We ran ωB97M-V/SMD//B3LYP-D4 with no outer waters on Ge(C9H6NO)(OH)4⁻ (aq) (octahedral, singlet, ligand bound by 1 phenolic O and 1 ring N; ligand, in any protonation state: 8-hydroxyquinolinate) and found that its Ge partial atomic charge (IAO) is 1.64 e, its intrinsic atomic orbital charge on the 8-hydroxyquinolinate ligand is -0.39 e, its average intrinsic atomic orbital (IAO) charge per OH ligand is -0.56 e and its maximum hydrogen IAO charge is 0.384 e.